Formula  Space group  Case  Method  Remark  Top optical phonon [cm⁻¹]
Mn3ZnC  Pm-3m, no. 221  biaxial ε_∥ = +2.4%, (110) plane  DFT-r2SCAN  without LO-TO splitting  656